Computed values

Mo2CSi (P-6m2), (11-20) surface, 5.9 Å film by PBEsol → N(E) within ~0.2 eV of E_F 0.522 states/eV per atom
HfAu2Al(10-10) surface (P6_3/mmc, hexagonal), slab thickness = 7.6 Å by PBEsol (remark: doubtful) → N(E) within ~0.2 eV of E_F 0.545 states/eV per atom
Ta2W3, (001) film, approximately 8 Å thick, {100} in cubic notation, with molybdenum replacing the outermost tungsten by PBEsol → N(E) within ~0.2 eV of E_F 1.442 states/eV per atom
Ti3Nb2Ru5 (P4/mmm), (101) surface, 9.0 Å film by HSE06 → N(E) within ~0.2 eV of E_F 0.462 states/eV per atom
TiCuAl (P-6m2), (11-20) surface, 6.3 Å film by r2SCAN+rVV10 → N(E) within ~0.2 eV of E_F 0.914 states/eV per atom
Ba3LaS4 (P2/c), (010) surface, 8.7 Å film by r2SCAN+SOC → N(E) within ~0.2 eV of E_F 0.417 states/eV per atom
Co4Ni8Cu(100) surface (C2/m, monoclinic), slab thickness = 11.6 Å by PBEsol → N(E) within ~0.2 eV of E_F 1.261 states/eV per atom, electron spin polarization in an energy window around E_F -74.63 %, largest local magnetic moment (spin contribution) 1.972 μB
PuAl4 (Imma, orthorhombic) by PBEsol (remark: not the ground state) → N(E) within ~0.2 eV of E_F 1.466 states/eV per atom, electron spin polarization in an energy window around E_F 72.59 %, largest local magnetic moment (spin contribution) 4.819 μB